When Al2 Ga1 In2 N5 [No. 160] is calculated with r2SCAN meta-GGA, the E_f is -0.7 eV/atom.
When C1 Pb1 Si1 Sn1 [No. 156] is calculated with LAK (remark: doubtful: it includes the strain energy of another functional's geometry), the E_f is 0.7 eV/atom.
When Mo1 Pt1 Te4 [No. 164] is calculated with rSCAN (remark: doubtful: it includes the strain energy of another functional's geometry), the E_f is -0.3 eV/atom.
We ran BEEF-vdW on Sc1 Zn2 [No. 65] and found that its E_f is -0.4 eV/atom.
We ran vdW-DF2 on As1 In6 P5 [No. 21] (remark: doubtful: it includes the strain energy of another functional's geometry) and found that its E_f is -0.2 eV/atom.
We ran PET-OMat-S (machine-learned potential) on Ag4 Ca1 Sr5 Zn2 [No. 12] and found that its E_f is -0.2 eV/atom.
When Ni2 W1 [No. 191] is calculated with WC, the E_f is -0.1 eV/atom.
When Br2 Cl1 I3 K1 Rb1 Zr1 [No. 1] is calculated with r2SCAN meta-GGA, the E_f is -1.8 eV/atom.
When Rh1 Zr3 [No. 223] is calculated with DFT (PBEsol), the E_f is -0.3 eV/atom.
We ran vdW-DF2 on Bi2 Se2 Sn1 Te2 [No. 160] and found that its E_f is -0.3 eV/atom.
When Cu1 Ge1 La2 [No. 225] is calculated with AM05, the E_f is -0.4 eV/atom.
We ran HSE06+D3(BJ) on InAl2SeS2 [C2/m] and found that its E_f is -0.8 eV/atom.
We ran HSE06 hybrid DFT on Hf1 N2 Zr1 [No. 194] (remark: doubtful: it includes the strain energy of another functional's geometry) and found that its E_f is -1.9 eV/atom.
We ran rev-vdW-DF2 on Ag1 Ga1 Se2 [No. 156] and found that its E_f is -0.3 eV/atom. When Ag1 Ga1 Se2 (I-42d) is measured, the formation enthalpy is -239.4 kJ/mol (298 K, EMF).
When Al1 Ba1 H6 Na1 [No. 216] is calculated with rSCAN, the E_f is -0.4 eV/atom.
When CaSnO2 [Pmmn] is calculated with DFT (PBEsol), the E_f is -2.1 eV/atom.